Crystal; Space group; Method; Result
Ca4Al6PoO12; I-43m; DFT (r2SCAN); "mean Ca Bader volume 14.3 Å^3; mean Al Bader volume 3.5 Å^3; mean Po Bader volume 73.0 Å^3; mean O Bader volume 19.7 Å^3"
Sc₄GeC₂; Cmcm, #63; hybrid DFT (HSE06); calculated energy gap 0.0 eV
AgSnBr₃; P2₁/m, #11; r²SCAN+rVV10; calculated energy gap 2.5 eV
CrMnFe₆; R-3m, #166; DFT (r2SCAN); "mean Cr Bader volume 11.3 Å^3; mean Mn Bader volume 11.4 Å^3; mean Fe Bader volume 12.3 Å^3"
C₂₂H₂₂Cl₂CuN₂O₈S₂; P-1, #2; r²SCAN+rVV10 shifted to the HSE06 gap; "refractive index extrapolated to infinite wavelength 1.78; high-frequency dielectric constant 3.16; real part of the complex refractive index at 589 nm 1.82; Δn(λ → ∞) 0.346; Δn at 589 nm 0.396; V_d 24"
BaPdCu₂Ga₄; R-3m, #166; DFT (r2SCAN); "mean Ba Bader volume 29.1 Å^3; mean Pd Bader volume 17.3 Å^3; mean Cu Bader volume 15.6 Å^3; mean Ga Bader volume 18.5 Å^3"
Th2N2Se; P-3m1; r²SCAN shifted to the HSE06 gap; "calculated absorption edge offset above E_g 0.76 eV; threshold energy for direct absorption of 10 per micrometer 3.87 eV; direct-transition absorption coefficient α(589 nm) 0.00 per μm; η_max of an ideal 0.5 μm thick solar cell (direct transitions only) 5.4 %"
Ba2Ni(BO3)2; R-3m; r²SCAN+U; "Ba 5p electron count per atom (filled states) 5.9; normalized first moment of the occupied Ba 5p projected density of states about the VBM -10.55 eV; Ni 3d electron count per atom (filled states) 8.2; normalized first moment of the occupied Ni 3d projected density of states about the VBM -2.65 eV; B 2p electron count per atom (filled states) 1.1; normalized first moment of the occupied B 2p projected density of states about the VBM -4.20 eV"